Q: What does r2SCAN ΔSCF give for the C–F complex (C_Al–F_O) in alpha-alumina (charge +2, atom: C with 3 O at 1.30 to 1.31 Å, part of the defect) (remark: such values missed their lab check)?
A: The initial-state component of the C 1s XPS chemical shift, referenced to carbon substituting for aluminum in the +1 charge state is 0.33 eV.